DFT results

Task: estimate the optB88-vdW result for barium zirconium nitride (BaZrN2) (R-3m, no. 166) (remark: doubtful: the average over energy may be far from the value at the Fermi level itself, and can even change the other way).
Answer: density of states within about 0.2 eV of the Fermi energy 0.148 states/eV per atom

Q: What does DFT-HSE06 give for lithium calcium lead chloride (Li2CaPbCl6) (R3, no. 146)?
A: The lattice parameter a is 6.819 Å, the unit-cell parameter c is 18.32 Å, the ρ_calc is 3.199 g/cm^3, the mean nearest-neighbour distance is 2.556 Å, the shortest Cl–neighbor distance in the first coordination shell is 2.451 Å and the maximum first-shell Cl–neighbour separation r_max is 2.906 Å.

Task: estimate the DFT-HSE06 result for K2PbCd2Te4 (C2/m).
Answer: calculated Eg (direct) 2.043 eV

Task: estimate the vdW-DF2 result for the Ti-Zr compound Ti5Zr (Amm2, no. 38).
Answer: density of states within about 0.2 eV of the Fermi energy 1.283 states/eV per atom

Task: estimate the DFT-PBEsol result for TaW3Cu2 (Cmmm) (-1.5% uniaxial strain along [010]).
Answer: density of states within about 0.2 eV of the Fermi energy 0.654 states/eV per atom, strain energy Es 2.709 meV/atom and applied uniaxial stress (σ > 0 for tension) -3.842 GPa

Q: What does DFT-HSE06 give for In4NP2As (C2, no. 5)?
A: The calculated VBM–CBM gap is 0.4 eV.

Task: estimate the PET-OMat-S (machine-learned potential) result for Ni2AgCu5 (Pmm2) (-1% uniaxial strain along [100]).
Answer: strain energy Es 0.468 meV/atom and applied uniaxial stress (σ > 0 for tension) -1.218 GPa

Q: What does rev-vdW-DF2 give for ZrW2S8 (P-3m1)?
A: The formation energy from the elements is -0.6 eV per atom.

Q: What does PET-OMat-S (machine-learned potential) give for Cr3Ni (Pm-3n)?
A: The mean atomic volume is 11 Å3/atom.

Q: What does DFT-r2SCAN give for Pb3Si3C8 (R3m, no. 160)?
A: The mean atomic volume is 13 Å3/atom.

Q: What does HSEsol give for the Ru-Al compound Ru2Al3 (I4/mmm, no. 139)?
A: The density of states within about 0.2 eV of the Fermi energy is 0.188 states/eV per atom.

Task: estimate the TPSSh result for Mg4Sn3GeAs8 (P1).
Answer: calculated VBM–CBM gap 1.3 eV

Task: estimate the BLYP result for hafnium tantalum selenide (HfTa2Se4) (C2/m, no. 12) (on the lattice of TiTa2Se4).
Answer: calculated VBM–CBM gap 0.0 eV

Q: What does DFT-HSE06 give for ordered Ga0.2Al0.8P (I-4m2, no. 119) (on the lattice of GaAl4As5)?
A: The calculated VBM–CBM gap is 2.4 eV.

Q: What does DFT-PBEsol give for Sc5Ag4Tl (P4/mmm)?
A: The bulk modulus B0 is 88 GPa.

Task: estimate the DFT-PBEsol result for gallium germanide (Ga3Ge2) (R-3m, no. 166) (remark: without LO-TO splitting).
Answer: highest-frequency Γ mode without LO–TO splitting 163 1/cm